With LDA, we obtain for a (010) slab of SrCF (C2/m) (6.1 Å film) an E_vac − E_VBM of 4.21 eV. With vdW-DF3-opt1, we obtain for a (010) slab of Ta3Zr2Si4 (P21/c) (6.8 Å film) (remark: doubtful: it includes the strain energy of another functional's geometry) a surface formation energy of 2.77 J/m2. With WC, we obtain for V_W^{0} in WCo2Si3 (P-4m2) (24-atom cell, from the pure elements) (remark: doubtful: it includes the strain energy of another functional's geometry) an E_f of 2.38 eV. Calculations on Mn_Mo (14-fold site) in RhMo3Nb4 (Pmmm) (1 in 12) with PBEsol yield an electronic density of states near the Fermi level (within about 0.4 eV) of 0.681 states/eV per atom. With r2SCAN+rVV10, we obtain for BaSr2FeSn2O9 (P-3m1) a computed bandgap of 0.00 eV. Calculations on a (010) slab of In2RbCsO2 (Cm) (7.1 Å film) with HSE03+SOC (remark: doubtful: the cells may differ in a second way, such as a distortion that only some of them made, so their differences needn't come from the stated change) yield an E_vac − E_VBM of 3.50 eV. With PET-OMat-S (machine-learned potential), we obtain for V_Ge^{0} (next to 2 Si and 2 Sn) in Sn5Ge4Si3 (Pm) (24-atom cell, from the pure elements) an E_f of 1.30 eV. Calculations on P substituting for O (next to 2 Pb) in K2PbO3 (Cmc21) (1 in 18) with LDA (remark: doubtful: it includes the strain energy of another functional's geometry) yield a substitution energy E_sub of 5.01 eV.